In-Ga-Zn oxide (amorphous, 3:2:1 metal atomic ratio), O atom (bonded to 3 In and 1 Zn; 3.88 Å from the defect) at an O vacancy holding one H (charge +1; as H on metal; the missing O was bonded to 2 In and 1 Ga; nearest metals Ga at 1.8 Å, In at 2.2 Å, In at 2.3 Å, In at 3.6 Å and Ga at 3.7 Å); r2SCAN (remark: such values missed their lab check; a learned potential made the glass); C_Q(¹⁷O) 3.73 MHz; EFG asymmetry parameter η 0.22
4H-carborundum, complex formed by a substitutional F impurity at the C site and a substitutional Be impurity at the Si site (FC–BeSi), 4H polytype, charge 0, spin 1/2, on the hexagonal site of Si and the quasi-cubic site of C, about C1 symmetry, nucleus: Si with 4 C at 1.88 to 1.89 Å, 2.91 Å from the atom with the most spin; r2SCAN on HSE06 geometries (remark: this charge is never the stable one; the isotropic part lacks core polarization); isotropic part of the ²⁹Si hyperfine tensor -36.5 MHz; ²⁹Si anisotropic hyperfine parameter b (with A∥ = a + 2b) -2.20 MHz
the second transition state in the aqueous cleavage of the Si-O bond of Si(CH2OH)(OH)2-OSiH3 (a cluster model of a low-k film or a silane's monolayer) by HF, 3 further explicit waters, etchant at 1 mol/L, associative path; at this point: 2 H transfers; B3LYP-D4/C-PCM; d(Si–O) for the bond to the leaving group 1.850 angstrom; abs(ν_imag) 565 cm⁻¹
Al3Sc (space group Pm-3m), randomly placed Pd atoms on Al sites, 2.9 per 100 lattice sites, or 4% of the Al sites; PBEsol; root mean square deviation (RMSD) of atomic positions from the lattice sites 0.05 angstrom; maximum principal strain of any cell against the equal-volume ideal crystal, uncertainty up to 2 percentage points 0.4 %
surface reaction CH3CH(CH3)OH_ads → CH3CH(CH3)O_ads + H_ads on Mo(110) with 3.6 × 10¹⁴ cm⁻² of preadsorbed PF3, supercell area of 1.12 nm²; rev-vdW-DF2; O-H bond length in the transition state (breaking bond) 1.27 angstrom; transition-state imaginary-mode wavenumber with immobile slab atoms, sign dropped 1364 cm⁻¹; Q_ads^TS (Bader, net) -0.33 e; ZPE correction to the forward barrier -0.20 eV
titania (TiO2) (space group I41/amd), (101)-oriented surface, anatase structure, 17.6 Å slab, relaxed in the 1×1 cell, cut between atomic planes 1.18 Å apart, with O outermost on both sides, for the outermost O atom; r2SCAN (remark: may depend on the slab's thickness); out-of-plane displacement Δz from the bulk site (positive outward) -0.02 angstrom; magnitude of the lateral shift from the unrelaxed bulk position 0.23 angstrom; net Bader charge -1.04 e; minimum O-Ti distance 1.817 angstrom
first intermediate in the aqueous cleavage of the Si-O bond of Si(OH)2F-OH by water, 3 further explicit waters, in pure water, associative path; at this point: adduct; B3LYP-D4/C-PCM; d(Si–O) for the bond to the leaving group 1.678 angstrom
gallium(III) nitride (GaN), complex formed by a substitutional Sc impurity at the Ga site and a substitutional Mn impurity at the Ga site (ScGa–MnGa), charge -1, spin 5/2, about Cs symmetry, nucleus: N with 3 Ga at 1.90 to 1.91 Å and 1 Mn at 2.07 Å, 2.07 Å from the atom with the most spin; DD-PBE0 on HSE06 geometries; isotropic part of the nitrogen-14 hyperfine tensor 1.33 MHz; ¹⁴N anisotropic hyperfine constant b (A∥ = a + 2b) 0.33 MHz; ¹⁴N nuclear quadrupole coupling constant -1.49 MHz; site spin magnetisation (Voronoi-cell integration) 0.068 electrons